DFT results

| formula | space group | case | method | remark | result |
|---|---|---|---|---|---|
| amorphous HfO₂ with 2 Br substituted for each O at 2.5 per nm², from the bare surface | - | recoil ejection of Hf from the surface, kick along the outward normal to the Hf atom, which has 3 Hf-O and 4 Hf-Br bonds to the surface and lies 1.62 Å below the highest atom, 1.19 nm² cell at 0 K, one trajectory after a recoil of 12.24 eV, the departing fragment being the kicked atoms with any ligands that hung on them, less any that have broken away | r2SCAN molecular dynamics | may be off, as the trajectory didn't conserve energy well; a learned potential made the glass | Δz(t = 15.48 fs) of the outgoing fragment 0.54 Å; Δz(t = 32.93 fs) of the outgoing fragment 1.06 Å; Δz(t = 53.93 fs) of the outgoing fragment 1.52 Å; Δz(t = 86.93 fs) of the outgoing fragment 2.01 Å; Δz(t = 143.93 fs) of the outgoing fragment 2.50 Å; Δz(t = 275.92 fs) of the outgoing fragment 3.03 Å |
| 3C-SiC | - | nearest-neighbor P_Si–Hᵢ pair, 3C polytype, charge 0, C3v symmetry, local vibrational mode: the highest of 4 found about its light atoms, 2-fold degenerate | r²SCAN | the defect has a further local mode, which wasn't calculated | fraction of the mode's kinetic energy localized on the defect's H atom 0.94 |
| Si(111), with one OH on each top Si atom | - | ordered monolayer of the silanetriol C18H40O3Si (O-H* + R-Si(OH)3 → O-Si(OH)2R* + H2O, R = octadecyl) | r2SCAN+rVV10 on rev-vdW-DF2 geometries | this kind of calculation missed its lab check; the silanes aren't cross-linked | packing density with the lower energy per molecule (3.13 vs. 3.91) 3.13 molecules/nm² |
| reaction Mo(CH2CHCH2)Cp(CO)2* → Mo(CH2CHCH2)(CO)2* + (Cp)* on Mo(321) precovered with 10.8 NH per nm² | - | 1.67 nm² cell | r2SCAN+rVV10//rev-vdW-DF2 | the same calculation in rev-vdW-DF2 missed its lab check on clean surfaces' barriers; an adsorbed state may be short-lived; it may split as it lands; the path may rise further; only an estimate, as no saddle converged | intrinsic activation energy of the surface step, from the adsorbed reactant 1.91 eV |
| pristine rhodium (111) substrate | - | C atom (in C8H13Pt; bonded to H, 2 C and Pt; one of 4 alike) of the adsorbed product of the step Pt(MeCp)Me3 → Pt(MeCp)Me2* + Me*, coverage 1.01 per nm² | RPBE ΔSCF on r2SCAN+rVV10 geometries | its lab check passed, but had no case like this; the product may have lower forms; a charge-transfer final state, so the main line may lie higher | binding energy of the C 1s photoemission line (zero at the Fermi level, calibrated using one measured line) 284.15 eV |
| one F atom on free-standing monolayer h-BN with a four-atom hole (one N and its three neighbours) | - | - | HSE06-D3(BJ) on r2SCAN+rVV10 geometries | barely checked against measurements; a lower site may be missing | binding energy at the most stable site (relative to the free atom, positive if bound) 3.49 eV; deepest-site energy with respect to half a F₂ molecule -2.73 eV; relative stability vs an adatom on the pristine sheet at the deepest site (negative = more stable) -2.40 eV |
| amorphous In-Zn oxide (In:Zn = 5:1) | - | In atom (bonded to 5 O; to 6 O without the defect; 2.53 Å from the defect) at an O vacancy holding one H (charge +1; as H on metal; the missing O was bonded to 4 In; nearest metals In at 2.0 Å, In at 2.4 Å, In at 2.5 Å, In at 2.7 Å and Zn at 3.1 Å) | r²SCAN | such values missed their lab check, which had only other elements; a learned potential made the glass | ¹¹⁵In quadrupolar coupling constant C_Q 338 MHz; η (EFG) 0.45 |
| a-InGaZnO (In:Ga:Zn = 2:1:3) | - | Ga atom (bonded to 4 O; to 5 O without the defect; 2.61 Å from the defect) at interstitial H (charge -1; as a hydroxyl; nearest metals Zn at 2.4 Å, Ga at 2.5 Å, Ga at 2.5 Å, Ga at 2.6 Å and Zn at 3.3 Å) | LAK on r2SCAN geometries | such values missed their lab check; a learned potential made the glass; metals trap two of the electrons, and in HSE06 such forms are almost never as stable as charge +1; includes a lasting rearrangement of the glass | C_Q(⁷¹Ga) -11.4 MHz |
| amorphous ternary oxide containing indium and zinc in a mole ratio of 2 to 1 | - | O atom (bonded to 2 In and 2 Zn; 2.76 Å from the defect) at interstitial H (charge -1; as H on metal; nearest metals Zn at 1.7 Å, In at 2.0 Å, Zn at 2.5 Å, In at 3.1 Å and In at 3.3 Å) | r²SCAN | not checked against measurements; a learned potential made the glass; usually not the lowest form at this charge; includes a lasting rearrangement of the glass; without the cell's charged background, about 0.2 eV higher per unit of positive charge; with the core hole its sign may differ | O 1s XPS binding energy shift (initial-state approximation) referenced to the mean of all O sites in the defect-free film 0.08 eV; initial-state O 1s core-level shift (CLS) from the same atom's binding energy in the pristine structure -0.06 eV |
| HfZrO4 | Pc | Rh on Hf's site, net spin 0 μB at charge -1 and 1 μB at charge -2 | HISS | from an extrapolated curve; such barriers missed their lab check, and real ones can be far lower | Eb,n (classical, CC diagram, q = -1 before capture) 0.10 eV |
| SiHCl₃ adsorbate on tetragonal WSi₂(112) (Si termination) precovered with CO at 9.6 nm⁻² | - | 1.24 nm² cell | rev-vdW-DF2 | the surface itself rearranges; the layer rearranges into a lower form than its reference; the layer has a lower arrangement that the search missed; the search may have missed a lower arrangement of the layer; may include a further rebuilding of the surface; the layer is metastable | q_Bader(ads) 0.06 e; change in surface work function after adsorption -0.48 eV; wavenumber of the stiffest harmonic adsorbate mode 2241 1/cm |
| F-terminated bixbyite Y₂O₃(111) (3.1 F nm⁻²) | - | reaction Y(CO)* + 3 F* → Y vacancy + YF3(CO)(g) at a top Y atom (originally bonded to 3 O and 3 F), 1.94 nm² cell | r2SCAN+rVV10 | not checked against measurements; a state may be metastable | energy change on desorption of the etch product 8.41 eV |